[PET-MAD-S 1.6 (machine-learned potential)] BaAgAl2Si (Imm2, orthorhombic): E_form = -0.31 eV/atom
[SevenNet-l3i5 (machine-learned potential)] MgHfIrGa (F-43m, cubic): B0 = 130 GPa
[DFT (r2SCAN)] Cd3ZnSe3Te (Pm, monoclinic), (010) plane strained biaxially by -0.8%: ΔE vs. the undeformed cell = 0.858 meV/atom, average in-plane stress (tensile positive) = -0.596 GPa
[DFT (r2SCAN)] MgTiIrIn (F-43m, cubic): E_form = -0.49 eV/atom
[hybrid DFT (HSE06)] ScSbO4 (P21/c, monoclinic): computed energy gap = 4.09 eV
[PET-MAD-S 1.6 (machine-learned potential)] RbLi2CuSe2 (I4mm, tetragonal): volume = 24.8 Å^3/atom
[MACE-MPA-0 (machine-learned potential)] ordered Hf0.5Ti0.5Ag (P4mm, tetragonal): B0 = 128 GPa
[HISS] Li3RhO4 (Cmmm, orthorhombic) (remark: not the ground state): volume = 8.6 Å^3/atom
[DFT-PBEsol] Ag2HgGeTe4 (I-42m) (remark: without LO-TO splitting): top zone-centre optical mode = 215 1/cm
[DFT (r2SCAN)] Sc6Pd4AlIn (I4/mmm, tetragonal): E_form = -0.79 eV/atom
[DFT (r2SCAN)] Be2Zn2SeS3 (C2, monoclinic): reciprocal of the direction-averaged inverse hole effective mass = 0.437 m_e
[DFT (r2SCAN)] Hf2GaSi3 (R-3m): density ρ = 9.138 g/cm^3, avg. NN distance rNN = 2.680 Å, a = 5.099 Å, lattice constant c = 12.37 Å, Si-site bond length averaged over the 6 nearest neighbours = 2.544 Å
[HISS] MgZnSe2 (R-3m) (remark: without LO-TO splitting): top zone-centre optical mode = 279 1/cm
[AM05] V3CoIr2 (C2/m, monoclinic) (remark: doubtful: it includes the strain energy of another functional's geometry): VIr–VCo mixing energy (P4/mmm endmembers as reference) = -2.465 meV/atom
[DFT-PBEsol] TaMoSi (Fmmm, orthorhombic): computed energy gap = 0.00 eV
[vdW-DF-cx] LaH2I (R-3m): E_form = -1.18 eV/atom